At the revPBE level, B incorporated on the C sublattice (site 3 of 4) in 8H-SiC (12.5% B) (remark: doubtful) shows a total spin magnetic moment of the cell of 0.001 μ_B and a largest atomic spin magnetic moment of 0.000 μ_B.

At the r2SCAN level, EuGe2-type BaSi2 (11-20) (10.2 Å film) shows a surface energy γ of 0.48 J m⁻².

According to HSE06@PBE, ordered LiCl0.5Br0.5 (110) [P4/mmm, no. 123] (21.4 Å film) has a calculated band gap of 6.49 eV.

At the PBEsol level, ordered GaAs0.8Sb0.2 (11-20) [R3m, no. 160] (8.3 Å film) shows an electron affinity (EA) of 3.82 eV.

At the LDA level, MoW2 (10-10) [P-3m1, no. 164] (11.6 Å film) (remark: doubtful: it includes the strain energy of another functional's geometry) shows a surface energy γ of 4.00 J m⁻².

At the PBEsol level, the (010) surface of Hg5SeTe4 [Cm] (4.6 Å film) shows a surface energy γ of 0.14 J m⁻².

At the HSE06 level, the (11-20) surface of CsRbTiF6 [P3m1] (12.1 Å film) shows a calculated band gap of 6.63 eV.

At the HSE06@PBE level, the (0001) surface of corundum-type In2O3 [R-3c] (7.4 Å film) shows a VBM depth below vacuum of 7.79 eV. When In2O3 (Ia-3) is measured, the ionisation energy is 8.15 eV.